{"formula": "SiBrI3 surface species on an MoSi2(112) slab (tetragonal, Si-terminated)", "xc": "RPBE//rev-vdW-DF2", "remark": "the same calculation in rev-vdW-DF2 missed its lab check", "adsorption energy, with more negative values meaning stronger binding [eV]": 0.28, "ΔE_form (ref. HBr(g), SiH4(g), HI(g), H2(g)) [eV]": -2.11}
{"formula": "SiH2(NEt2)2 adsorbed on bare bixbyite Y2O3(111)", "case": "undissociated, 0.52 molecules/nm²", "xc": "r²SCAN+rVV10", "remark": "not checked against measurements", "E_ad (negative values indicate attraction to the surface) [eV]": -2.38}
{"formula": "cubic boron arsenide", "case": "P atom occupying a B lattice site, charge state +1, 1 unpaired electron, free-carrier scattering neglected, defect concentration 1 × 10²⁰ cm⁻³", "xc": "PBEsol (partly with r²SCAN force constants) + T-matrix and Boltzmann transport", "remark": "the same calculation in r2SCAN missed its lab check on dopants that give free carriers; leaves out scattering by the defect's spin or reorientation; rough, as its electronic state depends on the k-points", "k_L (T = 200 K) [W/mK]": 171, "k_L (T = 400 K) [W/mK]": 118, "k_L (T = 600 K) [W/mK]": 94.9}
{"formula": "an isolated pair of neutral Ge and Tl atoms", "case": "lowest electronic state found, the interaction energy over the bare nuclei's repulsion", "xc": "scalar-relativistic r²SCAN", "remark": "not checked against measurements", "Coulomb screening factor for atoms 0.8 Å apart": 0.0121, "Coulomb screening factor for atoms 0.9 Å apart": 0.00840, "Coulomb screening factor for atoms 1 Å apart": 0.00582}